Calculated properties

At the r2SCAN meta-GGA level, a sheet of GeSSe (on the lattice of SnSSe) shows a calculated VBM–CBM gap of 0.79 eV.

At the HSE06@PBE level, MgZn5S3Te3 (P3m1) shows a calculated VBM–CBM gap of 1.30 eV.